DFT results

## HfGe2N4 (I-42d)
HSE06 results
remark: doubtful: it includes the strain energy of another functional's geometry
energy of mixing from Hf3N4 and Ge3N4 in the I-43d structure: 90.15 meV/atom